When S2 Se1 Te1 Zn4 (Cm, No. 8) (uniaxial [100] strain of +3.6%) is calculated with DD-RSH-CAM, the calculated min. direct gap is 1.921 eV.
When the Ta-V compound Ta2V3 (Fmmm, No. 69) (pressurized to 4 GPa) is calculated with PBEsol, the lowest ω_opt(Γ) (< 0 if imaginary) is 58.92 cm^-1.
When Ag2 F6 Te1 (R-3, No. 148) is calculated with TM (remark: doubtful: it includes the strain energy of another functional's geometry), the ΔHf is -1.59 eV per atom.
We ran optB88-vdW on TaNb3Mo4 (Pmmm) and found that its near-Fermi-level density of states (DOS, window half-width ≈ 0.2 eV) is 0.625 states/eV per atom.